DFT results

Formula & Space group & Method & Remark & net magnetic moment μ [Bohr magnetons per atom] \\
\hline
orthorhombic Al$_{2}$Mo$_{3}$O$_{12}$ & - & hybrid DFT (HSE06) & - & 0.00 \\
BaCaCuGaO3Se & P4/nmm & HSE06+D3 & - & 0.00 \\
PtIn14Ge6S28 & P-1 & r2SCANh & - & 0.00 \\
Co$_{3}$PtAl$_{4}$ & R$\bar{3}$m, rhombohedral & DFT (r2SCAN) & - & 0.00 \\
Cu$_{3}$Sc$_{2}$InO$_{6}$ & P6$_{3}$/mcm, hexagonal & DFT (r2SCAN) & - & 0.00 \\
RbZnSb & P63/mmc & r2SCAN+rVV10 & - & 0.00 \\
sulvanite-type Cu$_{3}$VTe$_{4}$ & - & DFT (r2SCAN) & - & 0.00 \\
CsScW2O8 & P-3m1 & DFT (r2SCAN) & - & 0.00 \\
K$_{4}$RuSb$_{3}$F$_{24}$ & Pmmm, orthorhombic & PBE0 & the magnetic order is undecided & 0.09 \\
Cu$_{24}$Al$_{7}$Sn & I4/mmm, tetragonal & DFT (r2SCAN) & - & 0.00 \\
Nd$_{2}$PmPa$_{3}$O$_{12}$ & Fddd, orthorhombic & DFT (r2SCAN) & 4f moments left out & 0.00 \\
triclinic RbLi5Mg3V4Si16O48 & #2 & DFT (r2SCAN) & - & 0.00 \\
CuGa$_{2}$AsSe$_{2}$ & I$\bar{4}$m2, tetragonal & DFT (r2SCAN) & - & 0.00 \\
CoSiN$_{2}$ & I$\bar{4}$2d, tetragonal & r2SCAN+rVV10 & - & 0.00 \\
Au2MoO4 & I41/amd & hybrid DFT (HSE06) & - & 0.00 \\
Fe$_{2}$NiPt$_{2}$Al & P2/m, monoclinic & DFT (r2SCAN) & - & 1.16 \\